Simulation summary

Compound & Space group & Functional & Remark & Enthalpy of mixing ΔH$_{mix}$ from the P$\bar{6}$m2 end members Sr$_2$Br$_3$I and Sr$_2$Cl$_3$I [meV per atom] \\
\hline
Sr$_2$Br$_2$ClI & P3m1 & r²SCAN & doubtful: the cell and its end members may not have kept one structure & 8.546 \\